HSE06 on r2SCAN geometries predicts that an O atom (bonded to 1 In and 2 Ga; 3.39 Å from the defect) at an O vacancy (charge +2; the missing O was bonded to 1 In and 2 Ga; nearest metals Ga at 2.0 Å, Ga at 2.1 Å, In at 2.2 Å, Ga at 3.2 Å and In at 3.2 Å) in indium gallium oxide (amorphous, 3 In per 1 Ga) (remark: such values missed their lab check; a learned potential made the glass) has a ¹⁷O QCC (C_Q) of 5.71 MHz.
r2SCAN-D4/SMD//B3LYP-D4 predicts that F⁻-mediated splitting of Hf(OH)₃-OHf(OH)₃ (HfO₂ model cluster) at its Hf–O bond under aqueous conditions (no further explicit waters, etchant at 1 mol/L, a path on which the metal first binds the new group) (remark: this method missed its lab check; includes the metal's uptake of water; the metal may hold too few waters; with so few waters the separated reactants lie too high, so the etchant seems too reactive; forms with a further bridge, which can be much lower, were left out) has a Gibbs free energy of the reactant complex relative to the separated reactants at 25 °C of -54.2 kJ mol⁻¹, a first transition-state free energy referenced to the reactants at infinite separation (hafnium–fluorine bond formation, 25 °C) of -42.0 kJ mol⁻¹, a free-energy difference at 25 °C (first intermediate, with the bond intact and a non-water entering group attached to the metal, minus separated reactants) of -114.6 kJ mol⁻¹, a ΔG‡(TS2, H transfer) measured from the separated reactants at 25 °C of -16.9 kJ mol⁻¹, a Gibbs free energy change at 25 °C from the separated reactants to the second intermediate, with the bond intact and a new non-water ligand on the metal center of -64.6 kJ mol⁻¹ and a Gibbs free energy of TS3 (Hf-O bond cleavage) relative to the separated reactants at 25 °C of -16.2 kJ mol⁻¹.
LAK + Boltzmann transport with a constant mean free path gives LaPtSi₂ in Cmcm (after r2SCAN structural relaxation, unit cell with c < a < b) (remark: not checked against measurements) an orbital magnetoresistance with the field perpendicular to the current (three-axis average, field × mean free path = 100 T nm) of 2.1 %, an orbital magnetoresistance with the field perpendicular to the current (three-axis average, field × mean free path = 1000 T nm) of 44 %, a longitudinal Lorentz-force magnetoresistance Δρ/ρ0 (three-axis mean, B × mean free path = 100 T nm) of 0.81 % and a longitudinal Lorentz-force magnetoresistance Δρ/ρ0 (three-axis mean, B × mean free path = 1000 T nm) of 14 %.
DFT-HSE06 gives Co_{Ga} in InGaZnO₄ (IGZO) in P2/m (Ga and Zn ordered in rows, charge 0, spin 2, about Cs symmetry, nucleus: Zn with 4 O at 1.98 to 2.01 Å, 3.34 Å from the atom with the most spin, mean of 2 alike) (remark: the isotropic part lacks core polarization) a ⁶⁷Zn HFC tensor eigenvalue of least magnitude of 0.39 MHz, a principal component of A(⁶⁷Zn) with the second-largest absolute value of 0.65 MHz and a ⁶⁷Zn A-tensor principal value (largest by magnitude) of 1.35 MHz.
DFT-PBEsol predicts that NaCl-type MgO with 2 Be substituted for Mg per 16 formula units (one quasi-random cell, (001) film at +1% biaxial strain, space group P1, pseudocubic axes a ≤ b, single domain at 0 K and fixed strain) (remark: the same calculation in r2SCAN+rVV10 missed its lab check; r2SCAN+rVV10 misses the rise in permittivity seen in real (Be,Mg)O films) has an average static permittivity ⟨εs⟩ of 10.6, a total (electronic + ionic) out-of-plane dielectric constant of 9.39, an εs along a of 10.9, a total (electronic + ionic) dielectric constant along b of 11.6 and a zero-frequency relative permittivity for E ∥ c of 9.39.
DFT-PBEsol gives the band of the rock of CH2 bonded to C and three Ru (one mode per cell) at the reacting site before the step Et* + H* → C2H6 (earlier: C2H6 dissociates at a bond to H) on uncovered (0001) face of ruthenium (A_cell = 1.0 nm²) (remark: such values missed their lab check in r2SCAN+rVV10) an ω_harm of 584 1/cm.
r2SCAN+rVV10 gives yttrium and cerium co-doped monoclinic ZrO₂ (P21/c) on 12.5% and 6.25% of cation sites respectively, with 3.12% of O sites vacant for charge compensation (zero pressure, one Zr₂₆Y₄Ce₂O₆₂ SQS) a volumetric mass density of 5.721 g/cm³ and an effective polar-mode frequency of 327 1/cm.
r2SCAN+rVV10 predicts that SiMe3Cl adsorbed on diamond(100)-(2×1), with one H on each dimer atom (adsorbed as the whole molecule, 0.99 per square nanometre) has a surface deformation energy of 0.00 eV, a deformation energy of the adsorbate of 0.00 eV, an adsorbate-surface interaction energy E_int at the adsorbed geometry of -0.35 eV and a nonlocal dispersion contribution to the adsorption energy of -0.29 eV.